Formula	Space group	System	Theory	D(E) averaged from about 0.4 eV below to about 0.4 eV above E_F [states/eV per atom]
C11b Hf2Cu	-	-	PBE	0.569
O5 Ti4	I4/m, No. 87	O-site F (F(O)) (5-fold site), substituted fraction x = 1/20	PBE	0.443